DFT-PBEsol predicts that orthorhombic La4SeS3F4 (Fmm2) has an effective mass of electrons of 0.38 m_0.
DFT (r2SCAN) predicts that trigonal radium cadmium arsenide (RaCd2As2) (P-3m1) has an effective mass of electrons of 0.05 m_0.
DFT-PBEsol gives monoclinic cesium beryllium arsenide (CsBeAs) (C2/m) an effective mass of electrons of 0.64 m_0.
TASK gives tetragonal lithium sodium sulfate (I-4) an effective mass of electrons of 0.67 m_0.
DFT-PBEsol gives MgYNO (P4/mmm) an effective mass of electrons of 0.24 m_0.
WC gives tetragonal K2CdSiTe4 (I-42m) an effective mass of electrons of 0.32 m_0.
DFT (r2SCAN) gives monoclinic Au2ZnSiSe2S2 (C2) an effective mass of electrons of 0.25 m_0.
DFT (r2SCAN) gives Na3SeO4H (P-43m) an effective mass of electrons of 0.95 m_0.
DFT (r2SCAN) gives trigonal HgAlSeI (P3m1) an effective mass of electrons of 0.22 m_0.
PBEsol+D3 gives orthorhombic Rb3K3Hg3Te2Se (Imm2) (remark: doubtful) an effective mass of electrons of 0.41 m_0.
DFT (r2SCAN) gives monoclinic HgBiOTe (C2) (remark: doubtful: the gap is so narrow that the bands may be inverted) an effective mass of electrons of 0.34 m_0.
TASK predicts that Ga2AlP2As (I-4m2) (remark: doubtful) has an effective mass of electrons of 0.22 m_0.
TM predicts that trigonal calcium hafnium lead oxide (Ca3Hf2PbO9) (P-3m1) has an effective mass of electrons of 0.43 m_0.
DFT-PBEsol gives monoclinic Ba4SeS3I4 (C2) (remark: doubtful) an effective mass of electrons of 0.70 m_0.
r2SCAN+rVV10 gives Sn3SiO8 (Immm) an effective mass of electrons of 0.25 m_0.
DFT-PBEsol gives tetragonal yttrium scandium indium nitride (YSc2InN4) (P4/mmm) an effective mass of electrons of 0.09 m_0.